Calculated properties

r2SCAN gives SnHg2Zn3S6 (C2) an electronic density of states near the Fermi level (within about 0.4 eV) of 0.126 states/eV per atom.

MACE-MPA-0 (machine-learned potential) predicts that Mg2PbS3 (P-3m1) has a lowest optical phonon frequency at Γ (imaginary shown as negative) of 61.45 1/cm.

WC predicts that rubidium potassium niobium oxide (Rb2KNb3O9) (P3m1, no. 156) (pressure: 12 GPa) has a calculated VBM–CBM gap of 2.07 eV.

r2SCAN gives In4Ga3P5As2 (R3m, no. 160) (fixed In4Ga3P5Sb2 cell) a calculated VBM–CBM gap of 0.00 eV.

optB86b-vdW gives iridium phosphide (Ir3P2) (P-4m2, no. 115) an electronic density of states near the Fermi level (within about 0.2 eV) of 0.639 states/eV per atom.

r2SCAN predicts that the Y-Pd-Al compound YPd5Al4 (P4/mmm, no. 123) (under uniaxial strain of +1.5% in the [100] direction, other dimensions fixed) (remark: doubtful: the k-mesh, or the interpolation on it, may be too coarse) has an E(ε) − E(0) of 2.072 meV/atom and a uniaxial normal stress (compression negative) of 2.832 GPa.

mBJ gives magnesium boronitride (Mg3BN3) (P4/mmm, no. 123) ((001) in-plane biaxial strain of -1%) a strong-absorption onset (α = 10 μm⁻¹) of 4.423 eV, a reflectance R at λ = 589 nm of 12.09 %, a n(589 nm) of 2.064, an Im(ñ) at 589 nm of 0.048, a n(193 nm) of 2.275 and an Im(ñ) at 193 nm of 0.462.

HSE06 gives CdSb2 (P-3m1) (remark: doubtful: it includes the strain energy of another functional's geometry) an energy per atom referenced to the I4122 structure of 139.8 meV/atom.

SevenNet-0 (machine-learned potential) predicts that the Ti-V-Cu compound Ti2V3Cu (R-3m, no. 166) has a K_0 of 152 GPa.

PET-OMAD-S (machine-learned potential) predicts that MgPb4SSe4 (I4/m, no. 87) has a C44 of 12.61 GPa, a Poisson's ratio (Voigt–Reuss–Hill average) of 0.289, an aggregate compressional wave velocity V_P of 3.296 km/s, a transverse sound velocity v_t of the polycrystalline aggregate of 1.796 km/s and a Debye temperature from elastic constants of 200.3 K.

PBE0 predicts that mercury lead sulfide (HgPbS2) (P-4m2, no. 115) has a calculated smallest direct gap of 2.329 eV.

r2SCAN gives carbon dioxide (CO2) (Pbcn, no. 60) a calculated smallest direct gap of 7.239 eV.

rMGGAC gives Ba2CN2H2 (P-3m1, no. 164) a harmonic average of the effective mass of holes over crystal directions of 1.527 m_0.

SCAN+rVV10 gives Na3Sr3Sb2Bi (P-62m, no. 189) an E_form of -0.92 eV per atom.

HSE06+D3(BJ) predicts that HfZrMoS6 (P-31c) (remark: doubtful: the cells may be in different spin or electronic states, so their differences needn't come from the stated change) has a net magnetic moment μ of 0.22 μB/atom.

r2SCAN+D3(BJ) predicts that C2H12Ga2N2 (P2_1/c, no. 14) (+2.25% [001]/[010] shear strain) (remark: doubtful) has an effective mass of electrons of 1.18 m_0.

rVV10 gives titanium niobium molybdenum selenide (Ti2NbMoSe8) (Cm, no. 8) ((100) in-plane biaxial strain of +1.5%) a volume of 22.9 Å^3/atom.

r2SCAN gives the Ba-Ag-In-Ga compound Ba2Ag4In3Ga (P-4m2, no. 115) (under uniaxial strain of +1% in the [110] direction, other dimensions fixed) an average nearest-neighbor distance of 2.973 Å, a shortest Ba nearest-neighbour distance of 3.663 Å and a longest Ba bond length in the first coordination shell of 3.768 Å.

PBEsol predicts that Ba2SnGeO6 (P4/mmm, no. 123) has an E_form of -2.26 eV per atom.

MACE-MPA-0 (machine-learned potential) gives copper silicide (Cu7Si2) (P-3m1, no. 164) (pressure: 12 GPa) a volume of 11.2 Å^3/atom.

HSE06 gives silver nickel rhodium chloride (AgNiRhCl6) (P-31m, no. 162) a largest local spin magnetic moment μ_spin of 1.639 Bohr magnetons.

HSE06 gives titanium hafnium molybdenum carbide (Ti2HfMoC4) (C2/m, no. 12) ((001) in-plane biaxial strain of -0.75%) an electronic density of states near the Fermi level (within about 0.2 eV) of 0.259 states/eV per atom, an E(ε) − E(0) of 2.414 meV/atom and an average in-plane stress (σ_xx + σ_yy)/2 (tensile > 0) of -5.090 GPa.

SCAN predicts that HgZn4Te5 (R3m) (+2% uniaxial strain along [0001], other dimensions held) has a calculated smallest direct gap of 0.411 eV.

rev-vdW-DF2 predicts that Cr2Te2ClI (Pmm2, no. 25) has a volume of 26.9 Å^3/atom.

PET-MAD-S 1.6 (machine-learned potential) gives In2Al3As3P2 (Imm2, no. 44) a G_VRH of 36.66 GPa, an isotropic Young's modulus in the Voigt–Reuss–Hill (VRH) scheme of 93.05 GPa, a Poisson's ratio (Voigt–Reuss–Hill average) of 0.269, an empirical Vickers hardness estimate of 5.536 GPa, an aggregate compressional wave velocity V_P of 5.297 km/s and a transverse sound velocity v_t of the polycrystalline aggregate of 2.978 km/s.

PET-OMat-S (machine-learned potential) gives Cs2RbSbF6 (I4/m) a volume of 23.6 Å^3/atom.

PBEsol gives the Ta-Co-Mo-Al compound Ta3Co7MoAl (P3m1, no. 156) a volume of 12.5 Å^3/atom.

HSE12s predicts that PdB2F8 (C2/m) (remark: doubtful: a missing or small moment may come from starting with too little spin, or none) has a calculated smallest direct gap of 3.344 eV.

TASK predicts that cesium niobium nitride (CsNbN2) (Fd-3m, no. 227) has an optical transition energy (median) of 5.147 eV.

MEAM (force field) predicts that Co2Pt (P-3m1) (+2% biaxial strain in the (0001) plane) has a volume of 13.0 Å^3/atom.

LDA predicts that niobium vanadium bromide (NbVBr6) (Fm-3m, no. 225) (pressure: 3 GPa) has an electronic density of states near the Fermi level (within about 0.2 eV) of 0.693 states/eV per atom, a spin polarization near the Fermi level of -12.22 % and a largest local spin magnetic moment μ_spin of 2.097 Bohr magnetons.

LDA gives rubidium zirconium titanium arsenide (Rb4ZrTiAs4) (I222, no. 23) (fixed Rb4ZrTiSb4 cell) a calculated smallest direct gap of 0.495 eV.